Within LDA, SiGe [P-3m1] (+2.4% biaxial strain in the (11-20) plane) is found to have an energy relative to the unstrained cell of 13.82 meV/atom and a mean in-plane stress, positive in tension of 4.374 GPa.
Within LDA, HgPbSSe [P3m1] is found to have a calculated band gap of 0.2 eV.
Ti2NbVO8 [Cmm2] (at 3 GPa) was studied in r2SCAN, where its net magnetic moment equals 0.2 μB per atom.
Within MACE-MPA-0 (machine-learned potential), Fe2HfC [Fm-3m, No. 225] is found to have an elastic constant C11 of 179.0 GPa, an elastic constant C12 of 143.2 GPa and an elastic constant C44 of -242.8 GPa.